Simulation summary

Within HSE06 on r2SCAN geometries, an O atom (bonded to 1 In, 1 Ga and 2 Zn; to 2 In and 2 Zn without the defect; 1.90 Å from the defect) at an O vacancy (charge 0; the missing O was bonded to 2 In, 1 Ga and 1 Zn; nearest metals In at 1.9 Å, Zn at 2.0 Å, Ga at 2.0 Å, In at 2.1 Å and Zn at 3.3 Å) in amorphous InGaZnO4 (remark: such values missed their lab check; a learned potential made the glass) is found to have a C_Q(¹⁷O) of 3.01 MHz.